Simulation summary

With r2SCAN+rVV10//rev-vdW-DF2, we obtain for Zn(Me-amd)(C2H5) adsorbed on Ni(111) (Me-amd: N,N'-dimethylacetamidinate) (remark: the same calculation in rev-vdW-DF2 missed its lab check; some starts fell apart, so it may be short-lived) a surface binding energy of the adsorbate, Eb (negative if bound) of -2.89 eV and a formation energy relative to Zn(s), CH4(g), NH3(g) and H2(g) of 4.62 eV.

Calculations on the reaction CHCHCH* → C2H2* + CH* on Ni/Si-terminated NiSi(111) precovered with 13.0 Si per nm² (1.16 nm² cell) with optB88-vdW//rev-vdW-DF2 (remark: the same calculation in rev-vdW-DF2 missed its lab check on clean surfaces' barriers) yield an activation energy (Ea) relative to the adsorbed reactant state of 1.71 eV, a reverse barrier referenced to the products adsorbed separately of 1.43 eV and a change in transition-state energy from the clean surface, with both energies relative to the gas of 0.26 eV.

Calculations on an O atom (bonded to 2 In and 2 Zn; 3.17 Å from the defect) at an O vacancy (charge 0; the missing O was bonded to 1 In, 1 Ga and 1 Zn; nearest metals Ga at 1.4 Å, In at 1.8 Å, Zn at 2.4 Å, Zn at 3.2 Å and Zn at 3.3 Å) in non-crystalline In–Ga–Zn oxide with [In]:[Ga]:[Zn] = 1:1:2 with r2SCAN (remark: not checked against measurements; a learned potential made the glass; with the core hole its sign may differ) yield an O 1s binding energy shift in the initial-state approximation, relative to the O mean in the pristine film of -0.05 eV and an initial-state O 1s core-level binding energy shift relative to the same atom in the defect-free structure of 0.05 eV.

Calculations on one impact of a neutral 25 eV Ar atom on bare Si0.5Ge0.5(100), with buckled dimers (p(2×2)) (incident along the normal, on a line that passes 0.68 Å from Ge 4.4 Å below the top and 1.25 Å from Si 5.8 Å below the top, slab at 0 K) with r2SCAN molecular dynamics (remark: the slab is thin for this impact; one trajectory, not a mean) yield a maximum penetration depth of Ar below the topmost surface atom (negative if above it) of 3.00 Å.